{"compound": "Na₂MgSiSe₄", "space_group": "I-42m, no. 121", "method": "vdW-DF2", "remark": "without LO-TO splitting", "maximum zone-center phonon frequency (no LO-TO splitting) [cm-1]": 388}
{"compound": "NaLi₂F₃", "space_group": "Immm, no. 71", "method": "HSE06 hybrid DFT", "bulk modulus [GPa]": 56}